CdS(0001)A (P63mc) with a La2BiO2(101) (I4/mmm) overlayer
functional: r2SCAN+rVV10
remark: this method failed a lab check: work of separation
work of separation W_sep: 1.20 J/m²

Sc3Si5/BeTe(110)
functional: r²SCAN
interfacial energy σ: 0.259 J/m²

tetragonal mercury zinc tin oxide HgZnSnO4 (P4122), (001) slab
functional: r²SCAN
remark: may be polar
surface energy γ: 1.16 J/m²

SrH2(011) (Pnma)/Ba4Ta2O9(10-10) (P63/m) interface
functional: r2SCAN+rVV10 with HSE06 band edges
ΔEv (SrH2 relative to Ba4Ta2O9): 0.879 eV
ΔEc (SrH2 relative to Ba4Ta2O9): -0.511 eV